DFT results

The (10-17) facet of ScHf4C5 (space group R-3m) was studied in DFT (r2SCAN), where its work function equals 3.87 eV. Ta4Ru (space group I4/m) was studied in DFT (r2SCAN), where its density equals 16.10 g/cm³, its energy above competing phases equals 8 meV/atom, its cohesive energy equals 7.88 eV/atom and its states at Fermi level equals 0.57 per eV per atom. Within hybrid DFT (HSE06), LiZnBO3 (space group Cc) is found to have a formation energy of -2.16 eV/atom. Within DD-r2SCANH with spin-orbit coupling, stannite Cu2CdSiTe4 (space group I-42m) is found to have a computed band gap of 1.04 eV. Al4SbAs3 (space group P-43m) was studied in HSEsol, where its static dielectric constant equals 10.6. Within DFT (r2SCAN), Y2HfN2 (space group Immm) is found to have a magnetic moment of 0.00 μB/atom. Within Boltzmann equation in the hybrid HSE06, MgHg3Te4 (space group P-43m) (temperature: 300) is found to have a mean lattice thermal conductivity at 300 K by the Boltzmann equation in HSE06 of 1.15 W/(m K), a lattice thermal conductivity in its worst direction at 300 K by the Boltzmann equation in HSE06 of 1.15 W/(m K), a ratio of the best direction's lattice thermal conductivity to the worst's at 300 K by the Boltzmann equation in HSE06 of 1.00, a mean width of the phonons, as a share of their frequency, at 300 K by the Boltzmann equation in HSE06 of 6.32 % and a share of the lattice thermal conductivity that is tunnelling between modes at 300 K by the Boltzmann equation in HSE06 of 7.73 %. Within r2SCAN+U, BaNiTeO6 (space group P312) is found to have a bulk modulus of 106 GPa. Within DFT (r2SCAN), iridarsenite (IrAs2) (space group P21/c) is found to have a bulk modulus of 168 GPa. ZrMoGe (space group Pnma) was studied in DFT (r2SCAN), where its shear modulus equals 97 GPa and its Young's modulus equals 246 GPa. SiTe (silicon monotelluride) (space group R3m) was studied in r2SCAN+rVV10, where its volume equals 24.7 Å³/atom. The (0 0 1) facet of MnPd7Ge2 (space group I4/mmm) was studied in DFT (r2SCAN), where its work function equals 4.51 eV. LiGaSe2 (space group Pna21) was studied in TASK, where its computed excess of the least direct gap over the band gap in TASK equals 0.00 eV. inverse spinel Mg2SnO4 (space group Imma) was studied in DFT (r2SCAN), where its bulk modulus equals 147 GPa. Ca2BeN2 (space group I4/mmm) (wavelength: 450, thickness: 1000, diameter: 30, bias: 2, gap: HSE06, bands: semilocal) was studied in a photodiode's simulation (drift-diffusion, with HSE06's gap and AMSET on r2SCAN's bands), where its photodiode bandwidth equals 5.38 GHz, its quantum efficiency at 450 nm equals 6 %, its bandwidth-efficiency product equals 0.34 GHz and its saturation current density equals 1252.7 A/cm². Within Boltzmann equation in r2SCAN+U, Mg3FeO4 (space group C2/m) (temperature: 300) (remark: without scattering by spins) is found to have a mean lattice thermal conductivity in r2SCAN+U at 300 K of 19.82 W/(m K), a lattice thermal conductivity in its worst direction at 300 K by the Boltzmann equation in r2SCAN+U of 16.63 W/(m K) and a ratio of the best direction's lattice thermal conductivity to the worst's at 300 K by the Boltzmann equation in r2SCAN+U of 1.45.